{"formula": "cristobalite-like germanium diselenide", "sg": "I-42d", "case": "arsenic substituting for selenium (As_Se)", "xc": "G0W0@r2SCAN + r2SCAN+rVV10 relaxation energies", "remark": "not converged with the cell's size; not checked against measurements", "transition level above valence band (+1/0) [eV]": 0.58, "transition level above valence band (0/-1) [eV]": 1.51}
{"formula": "GeH4/m-HfO2(-111) adsorption system, fluorinated surface with 18.3 fluorine atoms/nm²", "case": "adsorbed without dissociation, 0.76/nm²", "xc": "r2SCAN+rVV10", "remark": "the surface is metastable, as it has a lower form", "shortest bond from adsorbate H to surface Hf [Å]": 2.38, "largest change in Ge-H bond length on adsorption [Å]": 0.026}
{"formula": "wurtzite AlN with substitutional Ca on 6.25% of cations, charge-compensated by N vacancies on 2.08% of the N sublattice", "case": "relaxed lattice parameters and positions (zero stress), one Al45Ca3N47 SQS, no configurational averaging", "xc": "DFT (LDA)", "longitudinal sound speed along c at open circuit [km/s]": 10.16}
{"formula": "gaseous RuCl3(OH)⁻", "case": "quartet, anion of: trichloro(hydroxo)ruthenium", "xc": "ωB97X-D3(BJ)", "Hirshfeld charge on the Ru atom [e]": 0.40, "least positive Hirshfeld charge on one Cl atom [e]": -0.38, "most positive Hirshfeld charge on one Cl atom [e]": -0.35, "Hirshfeld charge on the hydroxo ligand [e]": -0.29, "Hirshfeld spin population on the Ru atom": 2.43, "lowest Hirshfeld spin population on one Cl atom": 0.09}
{"formula": "YAG (Y3Al5O12)", "sg": "Ia-3d", "case": "Ta on Al's site, on the 16a site with 6 O neighbours at a mean 1.92 Å", "xc": "DD-RSH-CAM", "zero phonon line (hole capture at charge +1) [eV]": 5.71, "relaxation energy (hole capture at charge +1) [eV]": 1.26, "mean phonon energy (hole capture at charge +1) [meV]": 87, "lower bound on the Huang Rhys factor (hole capture at charge +1)": 14.5, "classical barrier to nonradiative capture (hole capture at charge +1) [eV]": 3.92, "emission peak if radiative (hole capture at charge +1) [eV]": 4.45}
{"formula": "Ni-doped Σ3 (112)[1-10] symmetric tilt grain boundary of fcc Cu", "case": "substitutional at Cu site, 6.39 solute atoms/nm²", "xc": "r2SCAN + Landauer transport", "remark": "this method missed its lab check on pure metals' clean boundaries; the solute hardly binds there; the solute's site lies off the boundary plane; may not be converged", "specific resistance added to the clean boundary's [fΩ m²]": 0.084, "specific resistance [fΩ m²]": 0.189, "mean electron reflection probability [%]": 17.6, "Landauer conductance per area [×10¹⁵ S/m²]": 0.9291}
{"formula": "OH⁻ attack on SiH3-H in water leading to Si–H cleavage", "case": "3 added explicit waters, c(etchant) = 1 mol/L, along the associative path", "xc": "DLPNO-CCSD(T)/CBS//B3LYP-D4 plus ωB97M-V/SMD solvation", "remark": "this method missed its lab check", "Gibbs energy of the reactant complex relative to the separated reactants (25 °C) [kJ/mol]": 28.5, "Gibbs energy of the first transition state relative to the separated reactants (Si-O forms, 25 °C) [kJ/mol]": 55.4, "Gibbs energy of the first intermediate relative to the separated reactants (adduct, 25 °C) [kJ/mol]": 39.7, "Gibbs energy of the second transition state relative to the separated reactants (Si-H breaks, 25 °C) [kJ/mol]": 73.6, "Gibbs energy of the second intermediate relative to the separated reactants (with the bond broken and a new group on the center, 25 °C) [kJ/mol]": 50.3, "Gibbs energy of the third transition state relative to the separated reactants (H transfer, 25 °C) [kJ/mol]": 54.6}
{"formula": "gas-phase reaction SnH3F → SnH2F + H", "xc": "a collision-limit estimate on PBE0-D3(BJ)", "remark": "not checked against measurements", "log10 of an upper bound on the high-pressure rate constant in s⁻¹ (200 °C)": -16.2, "log10 of an upper bound on the high-pressure rate constant in s⁻¹ (300 °C)": -10.4, "log10 of an upper bound on the high-pressure rate constant in s⁻¹ (400 °C)": -6.3}
{"formula": "ionizing electron–YCl3(AsH3) collision producing YCl3 + AsH3⁺ + 2e in the gas phase", "xc": "PBE0-D3(BJ)//ωB97X-D3(BJ)", "remark": "not checked against measurements", "thermochemical threshold energy at 0 K [eV]": 10.45}
{"formula": "antipolar orthorhombic (Pbca) Hf0.5Zr0.5O2 with Ce on 6.25% of the cation sites", "case": "clamped to the polar phase's (001) plane at -1% biaxial strain, in its own lowest orientation, one quasi-random Hf15Zr15Ce2O64 cell", "xc": "r2SCAN+rVV10", "effective coordination number of Ce": 6.8, "mean bond length of Ce [Å]": 2.257, "effective coordination number of Hf": 6.9, "mean bond length of Hf [Å]": 2.132, "effective coordination number of Zr": 6.8, "mean bond length of Zr [Å]": 2.145}
{"formula": "intermediate in the aqueous oxidation of the Si-Si bond of Si(SiH3)2(OH)-SiH3 (a cluster model of silicon) by HO2⁻", "case": "6 further explicit waters, etchant at 1 mol/L, multistep oxidation; at this point: adduct", "xc": "B3LYP-D4/C-PCM", "Si-Si distance (bond to the leaving group) [Å]": 2.351}
{"formula": "Nb/NbSi2(10-12) adlayer system with atomic Nb on the Si termination", "case": "surface cell area 1.53 nm²", "xc": "optB88-vdW//rev-vdW-DF2", "remark": "not checked against measurements", "mean formation energy per adsorbate (0.7 per nm², against Nb(s)) [eV]": 0.38}
{"formula": "amorphous SiO2 surface at a coverage of 4.1 F atoms per nm²", "case": "C atom (bonded to H, C and N; one of 2 alike) of intact adsorbed imidazole, θ = 0.69 nm⁻²", "xc": "r2SCAN ΔSCF on r2SCAN+rVV10 geometries", "remark": "its lab check passed, but had no case like this; one small patch, and a learned potential made the glass; the surface is metastable, as it has a lower form", "core-level C 1s binding energy (from the vacuum level of the adsorbate-free surface, calibrated to one measured line) [eV]": 292.18}
{"formula": "reaction Mo(Cp)* + O* → Mo(cyclo[CCHCHCHCH])* + OH* on Mo(111)", "xc": "harmonic transition-state theory on rev-vdW-DF2", "remark": "this method missed its lab check on barriers", "log10 of the forward rate constant in s⁻¹ (200 °C, per site at unit coverages)": -1.2, "log10 of the forward rate constant in s⁻¹ (300 °C, per site at unit coverages)": 1.2, "log10 of the forward rate constant in s⁻¹ (400 °C, per site at unit coverages)": 2.9, "log10 of the backward rate constant in s⁻¹ (300 °C, per site at unit coverages)": 8.4}
{"formula": "Al(CH3CH(CH2)CH3)(CH2CHCH2)* → Al(CH2CHCH2)* + CH3CH(CH2)CH3* over the Al/Ir-terminated IrAl (110) surface", "xc": "rev-vdW-DF2", "Al-C distance in the transition state (breaking bond) [Å]": 2.98, "magnitude of the transition state's imaginary frequency (rigid slab) [cm-1]": 26, "net Bader charge on the adsorbate in the transition state [e]": 0.62, "zero-point correction to the forward barrier [eV]": -0.02}
{"formula": "Li2AuGa", "sg": "F-43m", "xc": "r2SCAN + spin-orbit coupling + Boltzmann transport", "remark": "the same calculation in r2SCAN missed its lab check", "electron mean free path at 295 K, as ρλ over the phonon-limited resistivity [nm]": 10.2, "current-weighted electron mean free path at 295 K [nm]": 10.5}
{"formula": "Ru(0001) (clean surface)", "case": "reaction Ru(dmbd)(CO)3 → Ru(dmbd)(CO)3* (between the inhibitors; Ru(dmbd)(CO)3 = tricarbonyl(2,3-dimethylbutadiene)ruthenium) at a full inhibitor layer of aniline (bound by aniline → C6H6N* + ½ H2; 1.9 per nm²), in-plane cell area 1.57 nm², pressure of the gas 10 Pa", "xc": "transition-state theory on rev-vdW-DF2//r2SCAN+rVV10", "remark": "not checked against measurements; from a constrained structure, not a true saddle; the top may be a constrained point on the way into the layer; with estimated vibrations", "log10 of the rate constant of the reaction from the adsorbed state in s⁻¹ (250 °C)": 7.3}
{"formula": "hydrogen transfer from HCHO* to the Sc/Si-terminated ScSi(010) surface (c < a < b axis convention) to give HCO* and H*", "xc": "r2SCAN+rVV10//rev-vdW-DF2", "remark": "not checked against measurements; the program warned about an electronic state", "reaction energy (each species adsorbed separately) [eV]": 0.09}
{"formula": "defect complex of an oxygen vacancy and an added hydrogen atom near the a-HfO2/a-InGaZnO4 heterointerface", "case": "0.0 Å deep in a-HfO2, measured from interface 1", "xc": "hybrid DFT (HSE06)", "remark": "one site in one model; includes a wider rearrangement of the stack; a lower structure may be missing; the passivant doesn't stay bonded at the defect; its depth differs with its charge; not checked against measurements", "binding energy (positive if bound) relative to a free H atom (Fermi level at the VBM of amorphous InGaZnO4) [eV]": 5.67, "binding energy (positive if bound) relative to a free H atom (Fermi level at mid-gap of amorphous InGaZnO4) [eV]": 4.35, "binding energy (positive if bound) relative to a free H atom (Fermi level at the CBM of amorphous InGaZnO4) [eV]": 3.04}
{"formula": "gaseous CFBr⁺", "case": "doublet, cation of: bromofluoromethylene", "xc": "ωB97X-D3(BJ)", "C-F distance [Å]": 1.229, "C-Br distance [Å]": 1.751, "Br-C-F angle [degrees]": 130}
{"formula": "low-density a-InGaZnO4 model with ρ = 4.75 g·cm⁻³", "case": "O atom (bonded to 2 In, 1 Ga and 1 Zn; 3.42 Å from the defect) at an O vacancy (charge +2; the missing O was bonded to 1 In, 1 Ga and 1 Zn; nearest metals Zn at 1.7 Å, In at 2.3 Å, Ga at 2.3 Å, Ga at 3.3 Å and Zn at 3.5 Å)", "xc": "HSE06 on r2SCAN geometries", "remark": "such values missed their lab check; a learned potential made the glass", "quadrupole coupling C_Q of ¹⁷O [MHz]": 3.27}
{"formula": "shorted FeCAP made of (001)-oriented Pca21 Hf0.5Zr0.5O2 and Mo(110) electrodes", "case": "8 cation planes thick, ordered alloy, bcc Mo strained to fit the film, abrupt single-domain model, polarization counted from cubic fluorite, polarized from bottom to top, with one O vacancy in the outermost layer at the top interface, one per 79 Å², neutral cell", "xc": "LDA on r2SCAN+rVV10 geometries", "remark": "not checked against measurements", "vacancy formation energy (relative to O2 at 0 K, uncorrected) [eV]": 4.45}
{"formula": "bare Si(100) in the p(2×2) buckled-dimer reconstruction", "case": "surface Si atom (bonded to 3 Si, and to Si of the adsorbate; 0.3 Å below the adsorbate-free surface's top heavy atom; one of 2 alike) beside reacted Si2H6 (split into 2 × SiH3 (on Si)), θ = 0.85 nm⁻²", "xc": "r2SCAN ΔSCF on r2SCAN+rVV10 geometries", "remark": "its lab check passed, but had no case like this; other products may be lower", "core-level Si 2p3/2 binding energy (from the vacuum level of the adsorbate-free surface, calibrated to one measured line) [eV]": 104.17, "core-level Si 2p3/2 binding-energy shift (relative to the substrate's own line) [eV]": -0.08, "initial-state part of the Si 2p3/2 shift (relative to the substrate's own line) [eV]": -0.19, "final-state (screening) part of the Si 2p3/2 shift (relative to the substrate's own line) [eV]": 0.11}
{"formula": "RuCl2⁻ + OH channel of dissociative attachment to RuCl2(OH) in the gas phase", "xc": "CCSD(T)//ωB97X-D3(BJ)", "remark": "not checked against measurements; a ground state's spin is unsure", "thermochemical threshold energy at 0 K [eV]": -0.20}